Calculations on the (11-20) surface of In3Al2P3As2 in R3m (4.1 Å film) with DFT (PBE) yield a surface energy of 0.46 J/m2.

Calculations on the (010) facet of AuSe in C2/m (3.7 Å film) with PET-OMAD-S (machine-learned potential) yield a surface energy of 0.60 J/m2.

With DFT (PBE), we obtain for the (001) facet of B20 CoSi (4.4 Å film) a surface energy of 1.85 J/m2.

Calculations on the (010) surface of alpha-PbO2-type GeO2 in Pbcn (8.1 Å film) with DFT (PBE) yield a surface energy of 1.20 J/m2.

With MACE-MPA-0 (machine-learned potential), we obtain for the (10-10) facet of TiCrSe2 in P-3m1 (6.4 Å film) a surface energy of 0.42 J/m2.

Calculations on the (11-20) facet of AgInSn in P3m1 (8.4 Å film) with PET-OMat-S (machine-learned potential) yield a surface energy of 0.31 J/m2.

Calculations on the (11-20) surface of PtCoOSe in R3m (6.3 Å film) with revPBE (remark: doubtful: it includes the strain energy of another functional's geometry) yield a surface energy of 0.52 J/m2.

Experimentally, W (Im-3m) has a mean surface energy of 2.8 J/m² (crystal-vapor). With PET-OMAD-S (machine-learned potential), we obtain for the (111) facet of bcc W (5.5 Å film) a surface energy of 3.67 J/m2.

With PET-MAD-S 1.6 (machine-learned potential), we obtain for the (001) facet of Li4RhH4 in I4/m (6.0 Å film) a surface energy of 0.66 J/m2.

Calculations on the (010) facet of TaVO5 in P21/m (3.7 Å film) with r²SCAN+rVV10 yield a surface energy of 0.72 J/m2.

Calculations on the (100) surface of Fe5Ni2 in C2/m (4.1 Å film) with DFT (PBEsol) yield a surface energy of 2.65 J/m2.

Calculations on the (11-20) facet of zeta-Nb4C3 (6.2 Å film) with PET-OMat-S (machine-learned potential) yield a surface energy of 2.82 J/m2.